crystal & space group & functional & remark & lowest Γ-point phonon frequency excluding acoustic modes (imaginary reported as negative) [1/cm] \\
\hline
VPO₅ & P4/nmm & r2SCAN+D3(BJ) & doubtful: two programs disagree under rVV10 & -29.11 \\